Simulation summary

[optPBE-vdW] tetragonal Co₄GaSe₈ (space group No. 119), substitutional Te impurity at the Se site (Te(Se)) (4-fold site), 1 in 16: density of electronic states g(E) within roughly 0.4 eV on either side of the Fermi level = 0.575 states/eV per atom